Crystal	Symmetry	Functional	Formation energy from the elements [eV atom⁻¹]
Ni12Co17	I-43m, cubic	r2SCAN meta-GGA	0.08